DFT results

Calculations on Cl occupying the oxygen site in a-InGaZnO4 cooled from the melt at 3 K/ps (at an O site originally bonded to Ga at 1.89 Å, Ga at 1.89 Å, Ga at 1.92 Å) with hybrid DFT (HSE06) (remark: a learned potential made the glass; not checked against measurements; one site in one model; includes a lasting rearrangement of the glass) yield a transition level below conduction band (+1/-1) of -0.79 eV.
Calculations on interstitial O in amorphous In-Zn oxide (In:Zn = 5:1) (at a site where it rests at charge 0 as a peroxide ion, with O bonded to Zn at 2.05 Å, In at 2.30 Å, In at 2.37 Å, and O bonded to In at 2.12 Å, In at 2.23 Å, In at 2.39 Å) with DFT (r2SCAN) (remark: a learned potential made the glass; not checked against measurements, and a related check on crystals missed; a single hole may be bound too weakly; one site in one model; includes a lasting rearrangement of the glass) yield a transition level below conduction band (0/-1) of 0.82 eV and a transition level above valence band (0/-1) of 0.05 eV.
Calculations on the O-site N dopant in amorphous InGaZnO (In/Ga/Zn = 2/1/3) (at an O site originally bonded to Zn at 1.89 Å, In at 2.05 Å, In at 2.12 Å) with HSE06 (relaxed in HSE06) (remark: a learned potential made the glass; not checked against measurements, and a related check on crystals missed; one site in one model) yield a transition level below conduction band (+1/0) of 0.43 eV, a transition level below conduction band (0/-1) of -0.01 eV, a transition level above valence band (+1/-1) of 1.86 eV, a transition level above valence band (+1/0) of 1.64 eV and a transition level above valence band (0/-1) of 2.08 eV.
Calculations on interstitial hydrogen in amorphous indium gallium zinc oxide (In:Ga:Zn = 1:1:4) (mean over samples) with DFT (r2SCAN) (remark: a learned potential made the glass; not checked against measurements; the RPA puts such levels lower in energy; some of its traps are shallow in r2SCAN, and may ionise in a larger cell) yield a transition level below conduction band (+1/-1, between each charge's most stable site) of -0.73 eV.
With DFT (r2SCAN), we obtain for a hole-induced peroxide defect in amorphous Ga2O3 (self-trapped holes, net charge +2) (on atoms within a few Å of an O site at the top of the valence band, originally bonded to Ga at 1.78 Å, Ga at 1.78 Å) (remark: a learned potential made the glass; not checked against measurements, and a related check on crystals missed; one site in one model) a transition level below conduction band (+2/0) of 2.44 eV and a transition level above valence band (+2/0) of 0.06 eV.
Calculations on V_O in a-Ga-Zn-O (Ga:Zn = 5:1) (174-atom sample no. 1) with DD-PBE0 (remark: a learned potential made the glass; not checked against measurements; corrected for the glass's own relaxation) yield a transition level below conduction band (+2/0, between each charge's most stable site) of 0.74 eV.
Calculations on the N dopant at the O site of amorphous Ga-Zn-O with cation ratio Ga:Zn = 1:2 (at an O site originally bonded to Ga at 1.85 Å, Zn at 1.97 Å, Zn at 2.02 Å, Zn at 2.12 Å) with HISS (remark: a learned potential made the glass; not checked against measurements, and a related check on crystals missed; a single hole may be bound too weakly; one site in one model) yield a transition level below conduction band (+1/0) of 2.26 eV, a transition level below conduction band (0/-1) of 0.94 eV, a transition level above valence band (+1/0) of 1.40 eV and a transition level above valence band (0/-1) of 2.72 eV.